Formula  Space group  Theory  Enthalpy of formation [eV atom⁻¹]
trigonal BTe  No. 164  HSE06+D3  0.13